Calculations on methoxo(methyl)bis(methylcyclopentadienyl)hafnium adsorbed on amorphous HfO2 with 6.7×10¹⁴ OH/cm² (surface cell area 1.19 nm²) with transition-state theory on ωB97M-V//r2SCAN+rVV10 (remark: not checked against measurements; one patch of a glass that a learned potential made) yield a Arrhenius activation energy of molecular desorption (250 °C) of 1.57 eV, a log10 of the rate constant of molecular desorption in s⁻¹ (150 °C) of 0.7, a log10 of the rate constant of molecular desorption in s⁻¹ (250 °C) of 4.3, a log10 of the rate constant of molecular desorption in s⁻¹ (350 °C) of 6.7 and a log10 of the rate constant of molecular desorption in s⁻¹ (450 °C) of 8.4.

With transition-state theory on r2SCAN+rVV10, we obtain for bis(ethylcyclopentadienyl)ruthenium adsorbed on a full inhibitor layer of isopropanol (bound by iPrOH → C3H7O* + ½ H2; 5.0 per nm²), less one molecule per cell, on bare (100) face of TiN (surface cell area 1.78 nm²) (remark: not checked against measurements; with estimated vibrations) a Arrhenius activation energy of molecular desorption (250 °C) of 0.57 eV, a log10 of the prefactor of molecular desorption in s⁻¹ (250 °C) of 18.2, a log10 of the rate constant of molecular desorption in s⁻¹ (150 °C) of 11.4 and a log10 of the rate constant of molecular desorption in s⁻¹ (250 °C) of 12.7.

With transition-state theory on ωB97M-V//r2SCAN+rVV10, we obtain for trimethylgallium adsorbed on amorphous SiO2 with 4.1×10¹⁴ OH/cm² (surface cell area 1.45 nm²) (remark: not checked against measurements; one patch of a glass that a learned potential made; the slab has a lower form) a Arrhenius activation energy of molecular desorption (250 °C) of 0.68 eV, a log10 of the rate constant of molecular desorption in s⁻¹ (150 °C) of 9.8, a log10 of the rate constant of molecular desorption in s⁻¹ (250 °C) of 11.4, a log10 of the rate constant of molecular desorption in s⁻¹ (350 °C) of 12.4 and a log10 of the rate constant of molecular desorption in s⁻¹ (450 °C) of 13.1.

With transition-state theory on HSE06-D3(BJ)//r2SCAN+rVV10, we obtain for TaCl5 adsorbed on a-Si3N4 with an areal density of 4.3 per nm² for NH2 and 4.3 per nm² for NH (surface cell area 1.16 nm²) (remark: not checked against measurements; includes a surface proton's move; one patch of a glass that a learned potential made; the slab has a lower form) a Arrhenius activation energy of molecular desorption (250 °C) of 2.20 eV, a log10 of the rate constant of molecular desorption in s⁻¹ (150 °C) of -7.8, a log10 of the rate constant of molecular desorption in s⁻¹ (250 °C) of -2.8, a log10 of the rate constant of molecular desorption in s⁻¹ (350 °C) of 0.6 and a log10 of the rate constant of molecular desorption in s⁻¹ (450 °C) of 3.0.

With transition-state theory on rev-vdW-DF2//r2SCAN+rVV10, we obtain for (cyclopentadienyl)tris(dimethylamido)hafnium adsorbed on a full inhibitor layer of benzaldehyde (bound by benzaldehyde → C7H5O* + ½ H2; 2.5 per nm²) on clean (0001) surface of ruthenium (surface cell area 1.57 nm²) (remark: not checked against measurements; with estimated vibrations) a Arrhenius activation energy of molecular desorption (250 °C) of 0.74 eV, a log10 of the rate constant of molecular desorption in s⁻¹ (150 °C) of 10.3 and a log10 of the rate constant of molecular desorption in s⁻¹ (250 °C) of 12.0.

Calculations on trimethoxy(phenyl)silane adsorbed on amorphous Al2O3 with 7.2×10¹⁴ OH/cm² (surface cell area 2.22 nm²) with transition-state theory on r2SCAN+rVV10 (remark: not checked against measurements; one patch of a glass that a learned potential made; the slab has a lower form) yield a Arrhenius activation energy of molecular desorption (250 °C) of 1.54 eV, a log10 of the prefactor of molecular desorption in s⁻¹ (250 °C) of 20.9, a log10 of the rate constant of molecular desorption in s⁻¹ (150 °C) of 2.5, a log10 of the rate constant of molecular desorption in s⁻¹ (250 °C) of 6.1, a log10 of the rate constant of molecular desorption in s⁻¹ (350 °C) of 8.4 and a log10 of the rate constant of molecular desorption in s⁻¹ (450 °C) of 10.1.

Calculations on 1-octanethiol adsorbed on clean (110) surface of tungsten (surface cell area 1.48 nm²) with transition-state theory on r2SCAN+rVV10 yield a Arrhenius activation energy of molecular desorption (250 °C) of 2.60 eV, a log10 of the prefactor of molecular desorption in s⁻¹ (250 °C) of 20.2, a log10 of the rate constant of molecular desorption in s⁻¹ (150 °C) of -10.8, a log10 of the rate constant of molecular desorption in s⁻¹ (250 °C) of -4.8, a log10 of the rate constant of molecular desorption in s⁻¹ (350 °C) of -0.8 and a log10 of the rate constant of molecular desorption in s⁻¹ (450 °C) of 2.0.

With transition-state theory on HSE06-D3(BJ)//r2SCAN+rVV10, we obtain for Mo(C6H6)2 adsorbed on Si(100)-(2×1), with one H on each dimer atom (1.18 nm² cell) (remark: not checked against measurements; a structure isn't fully relaxed) a Arrhenius activation energy of molecular desorption (250 °C) of 0.60 eV, a log10 of the rate constant of molecular desorption in s⁻¹ (150 °C) of 9.2, a log10 of the rate constant of molecular desorption in s⁻¹ (250 °C) of 10.5, a log10 of the rate constant of molecular desorption in s⁻¹ (350 °C) of 11.5 and a log10 of the rate constant of molecular desorption in s⁻¹ (450 °C) of 12.1.

With transition-state theory on rev-vdW-DF2//r2SCAN+rVV10, we obtain for Mo(CO)6 adsorbed on bare cubic TaN(100), distorted (1.54 nm² cell) (remark: not checked against measurements; a structure isn't fully relaxed; its electronic state is in doubt; the ideal slab's distortion is peculiar to this cell) a Arrhenius activation energy of molecular desorption (250 °C) of 2.91 eV, a log10 of the rate constant of molecular desorption in s⁻¹ (150 °C) of -12.8, a log10 of the rate constant of molecular desorption in s⁻¹ (250 °C) of -6.1, a log10 of the rate constant of molecular desorption in s⁻¹ (350 °C) of -1.6 and a log10 of the rate constant of molecular desorption in s⁻¹ (450 °C) of 1.6.

Calculations on SiH2I2 adsorbed on a full inhibitor layer of butanethiol (bound by BuSH → C4H9S* + ½ H2; 6.1 per nm²), less one molecule per cell, on clean (111) surface of copper (surface cell area 1.48 nm²) with transition-state theory on r2SCAN+rVV10 (remark: not checked against measurements; with estimated vibrations) yield a Arrhenius activation energy of molecular desorption (400 °C) of 0.71 eV, a log10 of the prefactor of molecular desorption in s⁻¹ (400 °C) of 16.9, a log10 of the rate constant of molecular desorption in s⁻¹ (250 °C) of 10.0, a log10 of the rate constant of molecular desorption in s⁻¹ (400 °C) of 11.6 and a log10 of the rate constant of molecular desorption in s⁻¹ (550 °C) of 12.5.

With transition-state theory on rev-vdW-DF2//r2SCAN+rVV10, we obtain for MoO2Cl2 adsorbed on a full inhibitor layer of butanal (bound by butanal → C4H7O* + H*; 3.8 per nm²), less one molecule per cell, on bare (001) face of TiSi2 in the C54 structure (Strukturbericht notation) (surface cell area 1.57 nm²) (remark: not checked against measurements; the slab has a lower form; with estimated vibrations) a Arrhenius activation energy of molecular desorption (400 °C) of 2.90 eV, a log10 of the rate constant of molecular desorption in s⁻¹ (250 °C) of -10.1, a log10 of the rate constant of molecular desorption in s⁻¹ (400 °C) of -3.8 and a log10 of the rate constant of molecular desorption in s⁻¹ (550 °C) of 0.1.

Calculations on tricarbonyl(cycloheptatriene)molybdenum adsorbed on AlN(0001) with 0.75 ML NH2 + 0.25 ML NH3 on the surface Al atoms (surface cell area 1.00 nm²) with transition-state theory on HSE06-D3(BJ)//r2SCAN+rVV10 (remark: not checked against measurements; the polar slab has an unscreened field) yield a Arrhenius activation energy of molecular desorption (250 °C) of 0.63 eV, a log10 of the rate constant of molecular desorption in s⁻¹ (150 °C) of 10.2, a log10 of the rate constant of molecular desorption in s⁻¹ (250 °C) of 11.7 and a log10 of the rate constant of molecular desorption in s⁻¹ (350 °C) of 12.6.

Calculations on HfCl4 adsorbed on a full inhibitor layer of (dimethylamino)trimethylsilane (bound by SiMe3(NMe2) → SiC5H14N* + ½ H2; 1.8 per nm²), less one molecule per cell, on bare Pt(111) (1.67 nm² cell) with transition-state theory on rev-vdW-DF2//r2SCAN+rVV10 (remark: not checked against measurements; with estimated vibrations) yield a Arrhenius activation energy of molecular desorption (250 °C) of 2.02 eV, a log10 of the rate constant of molecular desorption in s⁻¹ (150 °C) of -6.9, a log10 of the rate constant of molecular desorption in s⁻¹ (250 °C) of -2.3 and a log10 of the rate constant of molecular desorption in s⁻¹ (350 °C) of 0.8.

With transition-state theory on rev-vdW-DF2//r2SCAN+rVV10, we obtain for (1-ethyl-1,4-cyclohexadiene)(ethylbenzene)ruthenium adsorbed on hydroxylated monoclinic ZrO2(-111), with 4.5 bridging OH per nm² (1.33 nm² cell) (remark: not checked against measurements) a Arrhenius activation energy of molecular desorption (250 °C) of 0.78 eV, a log10 of the rate constant of molecular desorption in s⁻¹ (150 °C) of 9.0, a log10 of the rate constant of molecular desorption in s⁻¹ (250 °C) of 10.8, a log10 of the rate constant of molecular desorption in s⁻¹ (350 °C) of 12.0 and a log10 of the rate constant of molecular desorption in s⁻¹ (450 °C) of 12.8.

With transition-state theory on r2SCAN+rVV10, we obtain for HfCl4 adsorbed on a full inhibitor layer of acetic acid (bound by AcOH + OH* → C2H3O2* + H2O; 4.1 per nm²), less one molecule per cell, on amorphous TiO2 with 4.1×10¹⁴ OH/cm² (surface cell area 1.46 nm²) (remark: not checked against measurements; one patch of a glass that a learned potential made; with estimated vibrations) a Arrhenius activation energy of molecular desorption (250 °C) of 1.20 eV, a log10 of the prefactor of molecular desorption in s⁻¹ (250 °C) of 17.4, a log10 of the rate constant of molecular desorption in s⁻¹ (150 °C) of 3.0, a log10 of the rate constant of molecular desorption in s⁻¹ (250 °C) of 5.8 and a log10 of the rate constant of molecular desorption in s⁻¹ (350 °C) of 7.6.

With transition-state theory on optB88-vdW//r2SCAN+rVV10, we obtain for dichlorobis(cyclopentadienyl)hafnium adsorbed on clean (110) surface of molybdenum (surface cell area 1.12 nm²) (remark: not checked against measurements) a Arrhenius activation energy of molecular desorption (250 °C) of 2.00 eV, a log10 of the rate constant of molecular desorption in s⁻¹ (150 °C) of -5.7, a log10 of the rate constant of molecular desorption in s⁻¹ (250 °C) of -1.1, a log10 of the rate constant of molecular desorption in s⁻¹ (350 °C) of 2.0 and a log10 of the rate constant of molecular desorption in s⁻¹ (450 °C) of 4.2.